{"formula": "Gd2O2Se (11-20) surface", "sg": "P-3m1, no. 164", "case": "film thickness 7.7 Å", "xc": "DFT (PBEsol)", "specific surface energy [J/m^2]": 1.0}
{"formula": "FeB-type HfSi (010) surface", "case": "film thickness 7.6 Å", "xc": "DFT (PBE)", "specific surface energy [J/m^2]": 1.8}
{"formula": "CuGaOS (11-20) surface", "sg": "P3m1, no. 156", "case": "film thickness 6.9 Å", "xc": "DFT (PBEsol)", "specific surface energy [J/m^2]": 0.0}
{"formula": "InAlO3 (11-20) surface", "sg": "R3c, no. 161", "case": "film thickness 10.4 Å", "xc": "DFT (PBEsol)", "remark": "doubtful: it includes the strain energy of another functional's geometry", "specific surface energy [J/m^2]": 1.5}
{"formula": "β-LiPb", "sg": "Pm-3m", "case": "(110) surface, 5.0 Å film", "xc": "DFT (PBE)", "specific surface energy [J/m^2]": 0.4}
{"formula": "PtPdGeSi (010) surface", "sg": "P2_1/m, no. 11", "case": "film thickness 5.4 Å", "xc": "DFT (r2SCAN)", "remark": "doubtful: it includes the strain energy of another functional's geometry", "specific surface energy [J/m^2]": 1.4}
{"formula": "PdAg3", "sg": "I4/mmm", "case": "(100) surface, 6.2 Å film", "xc": "DFT-LDA", "remark": "doubtful: it includes the strain energy of another functional's geometry", "specific surface energy [J/m^2]": 1.4}
{"formula": "Ta3Ti (110) surface", "sg": "Fm-3m, no. 225", "case": "film thickness 7.0 Å", "xc": "DFT (PBE)", "specific surface energy [J/m^2]": 2.2}
{"formula": "ZrWSi", "sg": "Ima2", "case": "(010) surface, 12.5 Å film", "xc": "PW91", "remark": "doubtful: it includes the strain energy of another functional's geometry", "specific surface energy [J/m^2]": 2.7}
{"formula": "ordered PbTe0.5S0.5 (110) surface", "sg": "P4/mmm, no. 123", "case": "film thickness 6.3 Å", "xc": "DFT-LDA", "remark": "doubtful: it includes the strain energy of another functional's geometry", "specific surface energy [J/m^2]": 0.2}
{"formula": "Li4NH", "sg": "I41/a", "case": "(001) surface, 12.3 Å film", "xc": "SevenNet-0 (machine-learned potential)", "specific surface energy [J/m^2]": 0.7}
{"formula": "Ti3WCN (010) surface", "sg": "Imm2, no. 44", "case": "film thickness 8.6 Å", "xc": "PET-OMat-S (machine-learned potential)", "specific surface energy [J/m^2]": 1.8}
{"formula": "HfZr2CN2 (10-10) surface", "sg": "P-3m1, no. 164", "case": "film thickness 8.4 Å", "xc": "PET-OMat-S (machine-learned potential)", "specific surface energy [J/m^2]": 2.5}
{"formula": "ScTaMnCo", "sg": "P4mm", "case": "(110) surface, 8.6 Å film", "xc": "DFT (PBE)", "remark": "doubtful: it includes the strain energy of another functional's geometry", "specific surface energy [J/m^2]": 2.2}
{"formula": "Pb4SnSe5 (100) surface", "sg": "I4/mmm, no. 139", "case": "film thickness 8.6 Å", "xc": "DFT (PBE)", "remark": "doubtful: it includes the strain energy of another functional's geometry", "specific surface energy [J/m^2]": 0.3}
{"formula": "W", "sg": "Im-3m", "case": "(111) surface, 4.6 Å film", "observed": "W (bcc, Im-3m): mean surface energy 2.8 J/m²", "xc": "DFT (PBE)", "remark": "doubtful: it includes the strain energy of another functional's geometry", "specific surface energy [J/m^2]": 3.5}